At the r²SCAN+rVV10//rev-vdW-DF2 level, RhHCl2 adsorbed on Al/Rh-terminated RhAl(110) (remark: the same calculation in rev-vdW-DF2 missed its lab check) shows an E<sub>f</sub> [reference phases: Rh(s), HCl(g), H<sub>2</sub>(g)] of -2.13 eV.